| compound | system | theory | result |
|---|---|---|---|
| Ir(CH2CHCH2)(CH2CHCH)/Ir(100) | - | rev-vdW-DF2 | net Bader charge on the adsorbate -0.04 e; work function change on adsorption (one adsorbate per 1.19 nm²) -1.21 eV; highest harmonic wavenumber of the adsorbate 3109 cm-1 |
| MeCp-precovered Ru(0001) (1.9 ligands/nm²) with adsorbed CH2CH2OH | A = 1.59 nm² | rev-vdW-DF2 | net Bader charge on the adsorbate -0.31 e; work function change on adsorption -0.17 eV; highest harmonic wavenumber of the adsorbate 3415 cm-1 |